Q: What does r2SCAN+rVV10 give for a neutral I vacancy in Rb4CaBiI3 (space group P4/nmm) (I-rich)?
A: The formation energy E_f is 3.65 eV.

Q: What does HSE06 hybrid DFT give for Sc2Ge3Br12 (space group P-31m)?
A: The theoretical E_g is 3.13 eV.